{"formula": "substitutional P on Ti sites at the (131) twin boundary of C54-TiSi2", "case": "one solute atom per 0.73 nm², with a the shortest axis and c the longest", "xc": "r2SCAN meta-GGA", "remark": "not checked against measurements", "E_seg,min (from a substitutional site in bulk TiSi2, negative if bound) [eV]": -1.15}
{"formula": "S substituting for Ti at the coincidence interface of C54 TiSi2(001) with Si-terminated 3C-SiC(111)", "case": "substituting for Ti 1.3 Å from the interface plane, one solute atom per 0.59 nm², matched at 3:7 surface cells, rotated by 10.7°, SiC strained by 1.6% and 1%, with a the shortest axis and c the longest", "xc": "r2SCAN meta-GGA", "remark": "not checked against measurements; an idealized interface, with no sites tried inside the SiC; the solute relaxes over 1 Å off that site", "solute binding energy relative to a substitutional site in bulk TiSi2, negative if bound [eV]": -2.78}